First-principles data

vdW-DF2 run on trisilylamine adsorbed on Ru(0001), with a quarter layer of O in hcp hollows (2×2), adsorbed without dissociation, 0.99/nm² (remark: at best metastable, as a reacted form is lower in r2SCAN+rVV10) finished: shortest bond from adsorbate H to surface Ru = 1.88 Å